Calculated properties

With HSE06+D3, we obtain for YHBrI [P6_3mc] (at 3 gigapascals) a computed min. direct gap of 4.185 eV.